Computed values

W$_{3}$Ru (Immm, #71)
functional: optB88-vdW
ΔH$_{f}$: 0.14 eV per atom

ordered Si$_{1.5}$Ge$_{0.5}$C$_{3}$ (Cm, #8)
functional: LAK
computed lowest direct band-gap energy E$_{dir}$: 1.598 eV

BaCa4O5 (C2/m)
functional: DFT-r2SCAN
remark: doubtful
electron band mass: 0.57 m_0

ordered Mg$_{0.4}$Zn$_{0.6}$O (Imm2, #44)
functional: r²SCAN+rVV10
average volume per atom: 11.7 A^3/atom

gamma′-Ni3Al (Pm-3m)
functional: PBEsol+SOC
computed electronic band gap: 0.00 eV
expt.: band gap 0 eV (Cu3Au type, a metal, no gap)

Mn3Si (P4/mmm)
functional: DFT (LDA)
remark: doubtful: the cells may be in different spin or electronic states, so their differences needn't come from the stated change
largest local spin magnetic moment μ$_{spin}$: 1.062 Bohr magnetons
expt.: Mn3Si (DO3, Fm-3m): ordered moment 1.7 μB (for Mn, B site, neutron diffraction)

Ta$_{2}$W$_{3}$Ti$_{2}$ (R$\bar{3}$m, #166)
functional: DFT-PBEsol
DOS within ~0.2 eV of E$_{F}$: 1.206 states/eV per atom
G$_{VRH}$: 69.45 GPa
VRH Young's modulus: 188.5 GPa
c$_{11}$: 316.6 GPa
c$_{12}$: 161.9 GPa
c$_{13}$: 174.9 GPa

Mg$_{2}$Hg$_{4}$Se$_{5}$Te (P3m1, #156)
functional: DFT-r2SCAN
lowest q = 0 optical phonon frequency ν$_{opt}$ (minus sign if imaginary): 15.67 cm-1

Al$_{2}$Se$_{5}$ (I4/m, #87), -1% biaxial strain in the (001) plane
functional: DFT-r2SCAN
remark: without LO-TO splitting
highest phonon wavenumber at q = 0 (without LO–TO splitting): 415 cm-1

SrTa$_{2}$Si$_{2}$C (P4/mmm, #123)
functional: DFT-HSE06
DOS within ~0.2 eV of E$_{F}$: 0.264 states/eV per atom
G$_{VRH}$: 76.55 GPa
VRH Young's modulus: 195.7 GPa
c$_{11}$: 299.4 GPa
c$_{12}$: 142.3 GPa
c$_{13}$: 63.38 GPa

VHfS3Se (P3m1)
functional: rVV10
c$_{13}$: 12.13 GPa
c$_{33}$: 45.57 GPa
c$_{44}$: 11.68 GPa
largest local spin magnetic moment μ$_{spin}$: 1.131 Bohr magnetons
Poisson's ratio (Voigt–Reuss–Hill average): 0.250

ordered Sn$_{0.625}$Si$_{0.125}$Ge$_{0.25}$ (Cm, #8)
functional: HISS
energy relative to the composition-weighted average of Si$_{3}$Ge and Sn$_{3}$Ge in their C2/m forms: 26.51 meV per atom

SrGa$_{4}$S$_{7}$ (C2/c, #15)
functional: DFT-HSE06
remark: doubtful
orientationally averaged effective hole mass (harmonic average): 1.132 m_0

Ga$_{2}$AlAsSe$_{2}$S (Cm, #8)
functional: DFT-PBEsol
orientationally averaged effective hole mass (harmonic average): 0.610 m_0
G$_{VRH}$: 24.81 GPa
VRH Young's modulus: 61.34 GPa
highest Γ-point phonon frequency of the simulation cell: 486.3 cm-1
energy relative to the composition-weighted average of Ga$_{2}$AlAsSe$_{3}$ and Ga$_{2}$AlAsS$_{3}$ in their Cm forms: -6.931 meV per atom
Poisson's ratio (Voigt–Reuss–Hill average): 0.236

BaCaBeN$_{2}$ (Cmcm, #63)
functional: DFT-HSE06
ΔH$_{f}$: -0.75 eV per atom

BaYB2O6 (R-3)
functional: rMS-RPBEl
ΔH$_{f}$: -2.63 eV per atom

NbWRuC$_{3}$ (Cm, #8)
functional: HSEsol
DOS within ~0.2 eV of E$_{F}$: 0.193 states/eV per atom

VMn$_{2}$Zn (P4/mmm, #123)
functional: DFT-r2SCAN
remark: doubtful
average volume per atom: 14.0 A^3/atom

Ti$_{4}$Co$_{3}$Cu (Pmmm, #47)
functional: EAM (force field)
remark: without LO-TO splitting
highest phonon wavenumber at q = 0 (without LO–TO splitting): 306 cm-1

Ta$_{2}$CSn (R$\bar{3}$m, #166)
functional: optB86b-vdW
DOS within ~0.2 eV of E$_{F}$: 0.581 states/eV per atom
avg. Fermi velocity v$_{F}$: 5.310 10⁵ m/s

InAl$_{6}$Sb$_{7}$ (R3m, #160)
functional: DFT-PBEsol
c$_{13}$: 28.42 GPa
c$_{33}$: 99.72 GPa
c$_{44}$: 24.38 GPa
Poisson's ratio (Voigt–Reuss–Hill average): 0.275
Vickers hardness predicted by an empirical model: 4.170 GPa
polycrystalline longitudinal elastic wave velocity v$_{l}$: 4.454 km s⁻¹

La2S2Se (Immm)
functional: PET-OMAD-S (machine-learned potential)
remark: without LO-TO splitting
highest phonon wavenumber at q = 0 (without LO–TO splitting): 233 cm-1

Ta$_{2}$WTi (Fm$\bar{3}$m, #225)
functional: DFT-PBEsol
average volume per atom: 16.7 A^3/atom

Na$_{3}$HCl$_{2}$ (P$\bar{3}$m1, #164)
functional: GAM
c$_{13}$: 12.37 GPa
c$_{33}$: 39.67 GPa
c$_{44}$: 12.50 GPa
Poisson's ratio (Voigt–Reuss–Hill average): 0.298
polycrystalline longitudinal elastic wave velocity v$_{l}$: 4.345 km s⁻¹
transverse wave speed c$_{T}$ in a polycrystalline solid: 2.332 km s⁻¹